Simulation summary

compound	theory	remark	result
cubic ScB$_{12}$(100)/defect chalcopyrite ZnAl$_2$Te$_4$(100) Schottky contact	r2SCAN+rVV10 with HSE06 band edges	this method failed a lab check: a barrier's change between two metals on one substrate	Schottky barrier Φ$_n$ 1.44 eV; Schottky barrier Φ$_p$ 0.756 eV
junction between In$_{0.3125}$Al$_{0.4375}$Ga$_{0.25}$N and Ga$_{0.6875}$Al$_{0.3125}$N on ZnO(10$\bar{1}$0)	HSE06 + SOC	-	calculated energy gap of Ga0.6875Al0.3125N 3.51 eV